Simulation summary

r2SCAN run on LaRh2Zn3 [P6/mmm], +2% strain along the [1-100] axis, no transverse cell relaxation finished: frequency of the lowest Γ-point optical mode (negative values denote imaginary frequencies) = 83.71 cm⁻¹
HSE06 run on Au3AgCu2 [P4/mmm] finished: frequency of the lowest Γ-point optical mode (negative values denote imaginary frequencies) = 46.88 cm⁻¹
r2SCAN run on Ca4Zn [I4/m], on the lattice of Sr4Zn finished: frequency of the lowest Γ-point optical mode (negative values denote imaginary frequencies) = 59.28 cm⁻¹
r2SCAN run on Na2SnZrTe4 [P2/m] finished: frequency of the lowest Γ-point optical mode (negative values denote imaginary frequencies) = 41.31 cm⁻¹
PBEsol run on La2CuGa [Pmm2] finished: frequency of the lowest Γ-point optical mode (negative values denote imaginary frequencies) = 55.54 cm⁻¹, λe-ph = 0.734, mean free path le of conduction electrons at 300 K = 2.272 nm
PBEsol run on In4PSb3 [R3m], constrained to the Ga4PSb3 lattice finished: frequency of the lowest Γ-point optical mode (negative values denote imaginary frequencies) = -29.46 cm⁻¹
r2SCAN+D3(BJ)-ATM run on strontium thiogallate [I422] finished: frequency of the lowest Γ-point optical mode (negative values denote imaginary frequencies) = 62.01 cm⁻¹, mean clamped-ion dielectric constant = 4.869, orientationally averaged refractive index in the long-wavelength limit = 2.207, optical anisotropy Δn (ne − no) = 0.241
PBEsol run on BaAuZn2 [R-3m] finished: frequency of the lowest Γ-point optical mode (negative values denote imaginary frequencies) = 33.13 cm⁻¹